DFT results

Ti at the bcc Mo Σ5 (310)[001] symmetric tilt GB, area per solute atom of 0.78 nm² by RPBE (remark: the same calculation in r2SCAN missed its lab check) => impurity segregation energy from substitutional solution in bulk molybdenum, energetically most favourable site (negative if bound) 0.12 eV